{"formula": "α-AlF3(01-12) at its fivefold-coordinated site", "case": "reaction Al(DME)* + 3 F* → Al vacancy + AlF3(DME)(g) (DME = 1,2-dimethoxyethane) at a top Al atom (originally bonded to 5 F), lateral cell area of 1.92 nm²", "xc": "r²SCAN+rVV10", "remark": "not checked against measurements", "desorption energy of the etching product [eV]": 6.68}
{"formula": "a-InGaZnO (In:Ga:Zn = 10:1:1)", "case": "O atom (bonded to 4 In; 3.42 Å from the defect) at an O vacancy (charge +2; the missing O was bonded to 2 In and 1 Zn; nearest metals Zn at 2.2 Å, In at 2.3 Å, In at 2.9 Å, Ga at 3.0 Å and In at 3.6 Å)", "xc": "r2SCAN meta-GGA", "remark": "not checked against measurements; a learned potential made the glass; without the cell's charged background, about 0.2 eV higher per unit of positive charge; with the core hole its sign may differ", "initial-state O 1s core-level binding energy shift relative to the O average in the defect-free film [eV]": 0.53, "ΔEB(O 1s, initial state) with respect to the same site in the defect-free cell [eV]": 0.18}
{"formula": "ZB indium phosphide", "case": "H–B complex (H_i–B_In), charge 0, spin 1/2, about C3v symmetry, nucleus: In with 4 P at 2.54 to 2.55 Å, 2.54 Å from the atom with the most spin, mean of 3 alike", "xc": "HSE06 hybrid DFT", "remark": "this charge is never the stable one; the isotropic part lacks core polarization", "¹¹⁵In hyperfine A-tensor eigenvalue with the smallest absolute value [MHz]": -76.4, "intermediate-magnitude principal value of the ¹¹⁵In hyperfine tensor [MHz]": -79.4, "largest-magnitude principal value of the ¹¹⁵In hyperfine tensor [MHz]": -83.7}
{"formula": "a-InGaZnO (In:Ga:Zn = 1:1:4)", "case": "In atom (neighbours O at 2.10, 2.11, 2.12, 2.18 and 2.19 Å; nearest metal Zn at 3.03 Å; 5.19 Å from the defect) at an O vacancy with one H 2.5 Å away (charge 0; as H on metal; the missing O was bonded to 1 In, 1 Ga and 2 Zn; the metals nearest to the vacant site are Ga at 1.8 Å, Zn at 2.1 Å, In at 2.4 Å, Zn at 2.5 Å and Ga at 3.3 Å)", "xc": "HSE06 on r²SCAN geometries", "remark": "not checked against measurements; a learned potential made the glass; this method's Ga and In couplings were 30 to 70% too small in two measured radicals; the isotropic part lacks core polarization; this form is never the stable one in HSE06", "isotropic part of the ¹¹⁵In hyperfine tensor [MHz]": 37.0, "¹¹⁵In HFCC (smallest-magnitude principal component) [MHz]": 35.7, "intermediate-magnitude principal value of the ¹¹⁵In hyperfine tensor [MHz]": 35.9, "largest-magnitude principal value of the ¹¹⁵In hyperfine tensor [MHz]": 39.3}
{"formula": "coherently strained Si0.5Ge0.5 on (001) silicon", "case": "Si atom (bonded to 2 Si at 2.37 to 2.50 Å and 1 Ge at 2.41 Å; 1.9 Å from the defect's centre; 3.5 Å into the Si0.5Ge0.5 from the interface) at a Si vacancy (charge -1; spin moment 1 μB; 4.9 Å into the Si0.5Ge0.5 from the interface) in a stack", "xc": "PBEsol ΔSCF on HSE06 geometries", "remark": "atoms' shifts narrowly missed their lab check; one small model of the interface; includes a move of the unpaired electrons, which photoemission may not show; the frozen core made Si's shifts 12% too large in test molecules", "final-state contribution to the Si 2p binding-energy shift relative to the mean line inside defect-free Si0.5Ge0.5 [eV]": -0.38}
{"formula": "trimolybdenum silicide", "sg": "Pm-3n, no. 223", "case": "Cu hopping between interstitial positions", "xc": "RPBE on r²SCAN geometries", "remark": "not checked against measurements", "3D migration barrier [eV]": 0.24, "solution energy at the highest saddle point, relative to bulk Cu [eV]": 6.01}
{"formula": "a-InGaZnO (In:Ga:Zn = 2:1:3)", "case": "O atom (bonded to 1 In and 3 Zn at 1.93 to 2.23 Å), pristine, quenched model 6", "xc": "r²SCAN with semicore states", "remark": "such values missed their lab check; a learned potential made the glass", "C_Q(¹⁷O) [MHz]": -2.81}
{"formula": "α-quartz GeO2", "sg": "P3121", "case": "Al on Ge's site next to a vacancy of O, charge 0, spin 1/2, about C1 symmetry, nucleus: O with 2 Ge at 1.74 Å, 4.43 Å from the atom with the most spin", "xc": "r²SCAN on HSE06 geometries", "eQV_zz/h at the ¹⁷O nucleus [MHz]": -7.39, "Voronoi spin population of the atom [electrons]": 0.007}
{"formula": "the gas-phase silylation SiF4 + Si2Cl6 → SiCl3SiF3 + SiCl3F", "xc": "ωB97M-V//ωB97X-D3(BJ)", "remark": "not checked against measurements", "298 K activation enthalpy for the singlet channel measured from the separated-reactant asymptote [kJ mol⁻¹]": 288.1}
{"formula": "silicon", "sg": "Fd-3m, no. 227", "case": "palladium replacing silicon at the Frank partial dislocation bordering an inserted extra plane, Burgers vector 1/3⟨111⟩, line along ⟨110⟩, fault plane (111), core structure: 5/7 ring, with every atom fourfold, one defect per 15.4 Å of line", "xc": "dielectric-dependent r²SCAN hybrid on r²SCAN geometries", "remark": "the same calculation in r2SCAN missed its lab check", "segregation energy to the dislocation for charge state 0, sign chosen so that positive means attraction [eV]": 1.75}
{"formula": "adsorbate-free β-Si3N4(0001) surface", "case": "band of the rock of CH3 bonded to N (mixed with the antisymmetric N-C stretch of CH3 bonded to N; the 3rd highest in wavenumber of 3 such; one mode per cell) at the reacting site after the step SiMe3(NMe2) → SiMe3* + NMe2*, lateral cell size 1.5 nm²", "xc": "rev-vdW-DF2", "remark": "not checked against measurements; the product may have lower forms", "infrared intensity I⊥ (per cell, field perpendicular to the surface plane) [km/mol]": 0.1}
{"formula": "amorphous In-Ga-Zn oxide (In:Ga:Zn = 3:2:1)", "case": "O atom (bonded to 1 In and 2 Ga; 2.73 Å from the defect) at an O vacancy (charge +2; the missing O was bonded to 2 In, 1 Ga and 1 Zn; nearest metals In at 2.5 Å, Zn at 2.5 Å, In at 2.6 Å, Ga at 3.1 Å and Ga at 3.1 Å)", "xc": "r2SCAN meta-GGA", "remark": "not checked against measurements; a learned potential made the glass; without the cell's charged background, about 0.2 eV higher per unit of positive charge; with the core hole its sign may differ", "initial-state O 1s core-level binding energy shift relative to the O average in the defect-free film [eV]": 0.17, "ΔEB(O 1s, initial state) with respect to the same site in the defect-free cell [eV]": 0.33}
{"formula": "Gd-doped polar orthorhombic Hf0.75Zr0.25O2 (Pca2₁) with Gd on 6.25% of cation sites and charge-compensating vacancies on 1.56% of O sites", "case": "stress-free, Hf23Zr7Gd2O63 SQS supercell, one configuration", "xc": "r2SCAN meta-GGA", "remark": "not checked against measurements", "Hill-averaged bulk modulus [GPa]": 208, "modulus of rigidity (Hill average) [GPa]": 105}
{"formula": "B diffusion along the Σ19 (116)[1-10] symmetric tilt grain boundary in bcc W", "xc": "r2SCAN meta-GGA", "remark": "this method missed its lab check", "B interstitial migration barrier along [1-10] [eV]": 1.52}
{"formula": "N_O close to the interface of the a-SiO2/a-InGaZnO4 heterostructure, model no. 2", "case": "6.4 Å into the a-InGaZnO4 from interface 1", "xc": "TASK", "remark": "one site in one model; the glass itself may hold the carrier; includes a wider rearrangement of the stack; an unsure charge correction; the same calculation in HSE06 missed its lab check", "+5/+4 CTL referenced to the VBM of amorphous InGaZnO4 [eV]": 0.02}
{"formula": "amorphous Ta2O5 with 4.7 OH groups/nm²", "case": "surface O atom (bonded to Ta; accepting an H bond from N; 0.4 Å below the adsorbate-free surface's top heavy atom) beside reacted SiMe3(NMe2) (turned into C5H16NSi (with H from the slab, with no bond to the surface)), surface coverage 0.79 nm⁻²", "xc": "r²SCAN on r²SCAN+rVV10 geometries", "remark": "one small patch, and a learned potential made the glass; the surface is metastable, as it has a lower form; other products may be lower", "Bader charge on O in the ground state [e]": -1.08, "Bader charge of O with the core hole (hole charge included) [e]": -0.65}